Calculated properties

a free-standing (001) film of 3 cation layers cut from polar orthorhombic (Pca21) ZrO2, polar axis c, with 1 × (OH⁻ added on the positive face and H⁺ added on the negative face) per 27 Å² cell by r²SCAN on r²SCAN+rVV10 geometries (remark: not checked against measurements; rough, as the bare film leaves this phase) -> ΔE per surface charge pair added by H<sub>2</sub>O uptake, vs. the bare slab (negative if favorable) -0.651 eV
freestanding (100)-oriented tetragonal HfO<sub>2</sub> (P42/nmc) thin film with a thickness of 8 cation layers, Miller indices based on a 3.6 × 3.6 × 5.2 Å unit cell, replacement of 3 O with 2 N, 1 such per 37 Å² cell on each surface by r²SCAN on r²SCAN+rVV10 geometries (remark: not checked against measurements; it may have no barrier to the lower form; rough, as the bare film leaves this phase; only metastable) -> oxygen-to-nitrogen exchange reaction energy of the bare film with NH<sub>3</sub>, evolving H<sub>2</sub>O, per 3 O replaced by 2 N (negative when favoured) 5.153 eV
slab model of the orthorhombic Pca21 Hf<sub>0.5</sub>Zr<sub>0.5</sub>O<sub>2</sub> (011) surface (free-standing, 8 cation layers), polar axis along [001], Hf and Zr ordered in alternate layers, 1×2 supercell, OH⁻ and H⁺ adsorbed on the positive and negative faces respectively, 1 of each per 75 Å² by r²SCAN+rVV10 (remark: not checked against measurements; includes the effect of the field from its faces' net charge; rough, as the bare film leaves this phase) -> ΔE per surface charge pair added by H<sub>2</sub>O uptake, vs. the bare slab (negative if favorable) 0.141 eV